Calculated properties

Within HSE06 + spin-orbit coupling, hole carriers in I-WCu<sub>2</sub>S<sub>4</sub> (space group I-42m, #121) is found to have a highest power factor normalised by the relaxation time at room temperature with a Seebeck coefficient of magnitude no less than 100 microvolts per K of 14 ×10¹⁰ W/(m K² s). Negative charge carriers (e⁻) in Ag<sub>2</sub>BaSiTe<sub>2</sub>Se<sub>2</sub> (space group C2, #5) was studied in r²SCAN + spin-orbit coupling (remark: The undoped crystal's own electrons and holes change the coefficient by 10 μV/K or more up to 10¹⁸ per cm³ at 600 K and up to 10¹⁹ at 900 K, and the second set's often at heavier doping and lower temperature too. Those values hang on the gap, and on giving electrons and holes the same relaxation time. r2SCAN usually makes a gap too narrow. HSE06 gives these bands a gap of 0.93 eV), where its highest power factor normalised by the relaxation time at room temperature with a Seebeck coefficient of magnitude no less than 100 microvolts per K equals 2.7 ×10¹⁰ W/(m K² s), its highest power factor normalised by the relaxation time at 600 K with a Seebeck coefficient of magnitude no less than 100 microvolts per K equals 7.5 ×10¹⁰ W/(m K² s) and its highest power factor normalised by the relaxation time at 900 K with a Seebeck coefficient of magnitude no less than 100 microvolts per K equals 20 ×10¹⁰ W/(m K² s). Within r²SCAN + spin-orbit coupling, hole carriers in Na<sub>3</sub>As (space group P6<sub>3</sub>/mmc, #194) (remark: The undoped crystal's own electrons and holes change the coefficient by 10 μV/K or more up to 10¹⁸ per cm³ at 600 K and up to 10¹⁹ at 900 K, and the second set's often at heavier doping and lower temperature too. Those values, of which some even have their sign reversed, hang on the gap, and on giving electrons and holes the same relaxation time. r2SCAN usually makes a gap too narrow. HSE06 gives these bands a gap of 0.66 eV) is found to have a highest power factor normalised by the relaxation time at room temperature with a Seebeck coefficient of magnitude no less than 100 microvolts per K of 12 ×10¹⁰ W/(m K² s). Negative charge carriers (e⁻) in TaSrF<sub>7</sub> (space group P2<sub>1</sub>/m, #11) was studied in r²SCAN + spin-orbit coupling (remark: The electrons are so heavy that they may hop rather than move in bands, which the calculation assumes), where its (PF/τ)_max (300 K) equals 3.8 ×10¹⁰ W/(m K² s), its (PF/τ)_max (600 K) equals 2.8 ×10¹⁰ W/(m K² s) and its (PF/τ)_max (900 K) equals 2.1 ×10¹⁰ W/(m K² s). Hole carriers in GaCuI<sub>4</sub> (space group I-4, #82) was studied in HSE06 + spin-orbit coupling, where its (PF/τ)_max (300 K) equals 8.2 ×10¹⁰ W/(m K² s), its (PF/τ)_max (600 K) equals 22 ×10¹⁰ W/(m K² s) and its (PF/τ)_max (900 K) equals 34 ×10¹⁰ W/(m K² s). Within HSE06 + spin-orbit coupling, hole carriers in ScSrSi<sub>4</sub>N<sub>7</sub> (space group P6<sub>3</sub>mc, #186) is found to have a (PF/τ)_max (300 K) of 21 ×10¹⁰ W/(m K² s), a (PF/τ)_max (600 K) of 32 ×10¹⁰ W/(m K² s) and a (PF/τ)_max (900 K) of 40 ×10¹⁰ W/(m K² s). Holes in Ba3Bi2O6 (space group I4/mmm) was studied in r²SCAN + spin-orbit coupling (remark: The undoped crystal's own electrons and holes change the coefficient by 10 μV/K or more up to 10¹⁸ per cm³ at 600 K and up to 10¹⁹ at 900 K, and the second set's often at heavier doping and lower temperature too. Those values hang on the gap, and on giving electrons and holes the same relaxation time. r2SCAN usually makes a gap too narrow. HSE06 gives these bands a gap of 1.01 eV), where its (PF/τ)_max (300 K) equals 5.7 ×10¹⁰ W/(m K² s), its (PF/τ)_max (600 K) equals 11 ×10¹⁰ W/(m K² s) and its (PF/τ)_max (900 K) equals 15 ×10¹⁰ W/(m K² s). Electrons in BeSiP2 (space group I-42d) was studied in r²SCAN + spin-orbit coupling, where its (PF/τ)_max (300 K) equals 12 ×10¹⁰ W/(m K² s), its (PF/τ)_max (600 K) equals 31 ×10¹⁰ W/(m K² s) and its (PF/τ)_max (900 K) equals 62 ×10¹⁰ W/(m K² s). Electrons in Ge2TeSe (space group Pm) was studied in r²SCAN + spin-orbit coupling (remark: The undoped crystal's own electrons and holes change the coefficient by 10 μV/K or more up to 10¹⁸ per cm³ at 300 K, up to 10¹⁹ at 600 K and up to 10²⁰ at 900 K, and the second set's often at heavier doping and lower temperature too. Those values, of which some even have their sign reversed, hang on the gap, and on giving electrons and holes the same relaxation time. r2SCAN usually makes a gap too narrow. HSE06 gives these bands a gap of 0.11 eV), where its (PF/τ)_max (300 K) equals 8.0 ×10¹⁰ W/(m K² s), its (PF/τ)_max (600 K) equals 33 ×10¹⁰ W/(m K² s) and its (PF/τ)_max (900 K) equals 75 ×10¹⁰ W/(m K² s). Within r²SCAN + spin-orbit coupling, holes in MgTiN2 (space group R-3m) (remark: The undoped crystal's own electrons and holes change the coefficient by 10 μV/K or more up to 10¹⁸ per cm³ at 600 K and up to 10¹⁹ at 900 K, and the second set's often at heavier doping and lower temperature too. Those values hang on the gap, and on giving electrons and holes the same relaxation time. r2SCAN usually makes a gap too narrow. HSE06 gives these bands a gap of 1.27 eV) is found to have a (PF/τ)_max (300 K) of 12 ×10¹⁰ W/(m K² s), a (PF/τ)_max (600 K) of 39 ×10¹⁰ W/(m K² s) and a (PF/τ)_max (900 K) of 71 ×10¹⁰ W/(m K² s). Negative charge carriers (e⁻) in K<sub>2</sub>Se<sub>2</sub> (space group P-62m, #189) was studied in HSE06 + spin-orbit coupling, where its highest power factor normalised by the relaxation time at room temperature with a Seebeck coefficient of magnitude no less than 100 microvolts per K equals 15 ×10¹⁰ W/(m K² s). Hole carriers in RhAuS<sub>2</sub> (space group R-3m, #166) was studied in r²SCAN + spin-orbit coupling (remark: The undoped crystal's own electrons and holes change the coefficient by 10 μV/K or more up to 10¹⁸ per cm³ at 600 K and up to 10¹⁹ at 900 K, and the second set's often at heavier doping and lower temperature too. Those values, of which some even have their sign reversed, hang on the gap, and on giving electrons and holes the same relaxation time. r2SCAN usually makes a gap too narrow. HSE06 gives these bands a gap of 1.53 eV), where its (PF/τ)_max (300 K) equals 25 ×10¹⁰ W/(m K² s), its (PF/τ)_max (600 K) equals 54 ×10¹⁰ W/(m K² s) and its (PF/τ)_max (900 K) equals 87 ×10¹⁰ W/(m K² s).